First-principles data

Hf3SSe3Te2 (space group Cm), -2.25% uniaxial strain along [010]
functional: LDA
calculated E_g: 0.00 eV

Ga₄AlP₅ (space group I4̄m2), at 3 GPa
functional: WC
calculated E_g: 1.42 eV

BaLa₂Nb₂O₉ (space group I4/mmm)
functional: vdW-DF
calculated E_g: 1.51 eV

HfSn₂NbS₈ (space group C2/m)
functional: HSE06
calculated E_g: 0.00 eV

La₂RhCd₄Ge₂ (space group I4/mmm)
functional: HSE06
calculated E_g: 0.00 eV

Ti₄HfSiN₂ (space group P6̄m2)
functional: r2SCAN
calculated E_g: 0.00 eV

FeS6F2 (space group P-1), spins ferromagnetic
functional: r2SCAN0
calculated E_g: 3.41 eV

MgCdCl₂ (space group P6₃/mmc)
functional: rVV10
calculated E_g: 0.19 eV

C6H8B2Se4 (space group P-1)
functional: LDA
calculated E_g: 2.18 eV

IrCuAl2 (space group Cmme), -1.6% uniaxial strain along [010]
functional: r2SCAN+D3(BJ)
calculated E_g: 0.00 eV

Ru₂NiAl₂ (space group I4mm), +2.4% strain applied along the [001] axis
functional: HSE06
calculated E_g: 0.00 eV

CoAu₂Ni₂ (space group I4mm), keeping the CoPd₂Ni₂ lattice
functional: PBEsol+DMFT
calculated E_g: 0.00 eV

FeCo2Al4 (space group I4/mmm)
functional: HSE06
remark: doubtful
calculated E_g: 0.00 eV

In₃GaTeSe₃ (space group R3m), -0.8% strain applied along the [112̄0] axis
functional: r2SCAN+D3(BJ)
calculated E_g: 0.50 eV

MgCoC₄N₄Se₄ (space group I4̄)
functional: HSE06
calculated E_g: 3.50 eV

Ca₂ScNbO₆ (space group Fm3̄m)
functional: DD-RSH-CAM
calculated E_g: 5.42 eV

La₂GaTe (space group R3̄m)
functional: WC
calculated E_g: 0.00 eV

Hf₂ZrTaS₈ (space group P3m1), at 8 GPa
functional: HSE06+D3(BJ)
calculated E_g: 0.00 eV

NaMoIn₂F₆ (space group Fm3̄m)
functional: sX-LDA
calculated E_g: 2.82 eV

PtCu3 (space group Pm-3m), -1% biaxial strain in the (110) plane
functional: PBEsol
calculated E_g: 0.00 eV
experimental value: unstrained PtCu3 (ordered L1_2, Pm-3m): band gap = 0 eV (metallic, no gap)

PbGa2Te4 (space group Cccm)
functional: HSE06@PBE
calculated E_g: 1.24 eV

Lu₂Cu₂SrPbS₆ (space group Amm2), -1.5% strain applied along the [100] axis
functional: HSE06
calculated E_g: 2.59 eV

AgAsSeS (space group R3m)
functional: v2-sregTM
calculated E_g: 0.26 eV

TaMnPd6 (space group P4/mmm)
functional: HSE06
calculated E_g: 0.00 eV

Fe6Al5Ga3 (space group Pm)
functional: r2SCAN
remark: doubtful
calculated E_g: 0.00 eV

Ti3NbCo2 (space group P4/mmm)
functional: HSE06
calculated E_g: 0.00 eV

Ba₅AuZn₄ (space group P4/mmm)
functional: HSE06
calculated E_g: 0.00 eV

SbNO (space group I2₁2₁2₁), -4.5% strain applied along the [001] axis
functional: HSE06
calculated E_g: 2.59 eV

W3MoSe6Te2 (space group Pmm2), +4.5% shear strain between [010] and [001]
functional: LDA
calculated E_g: 0.82 eV

PbHg₂S₂Se (space group Cmc2₁)
functional: HSE06
calculated E_g: 2.13 eV

CdHg₂S₂Se (space group Cmc2₁), at 4.5 GPa
functional: GAM
calculated E_g: 0.28 eV

K2NiH4 (space group I4/mmm), +2.25% shear strain between [001] and [100]
functional: PBEsol+DMFT
calculated E_g: 1.77 eV